Calculated properties

Calculations on (001) cleavage through a layer of substitutional Cr on Mo sites in molybdenum disilicide (I4/mmm, no. 139) (C11b structure, 2.44 Cr per nm² or 1 per 4 primitive cells of the plane, neutral cell, cut between atomic planes 1.33 Å apart, with Si outermost on both sides) with RPBE on rescaled r²SCAN geometries (remark: not checked against measurements) yield a change in unrelaxed cleavage energy per Cr atom with respect to the pristine crystal of -0.10 eV, an ideal cleavage strength (rigid separation, estimated at the opening where the r2SCAN stress peaks) of 31.7 GPa and a relative change in cohesive strength vs. the pure crystal (estimated at the r2SCAN peak-stress separation) of -1.4 %.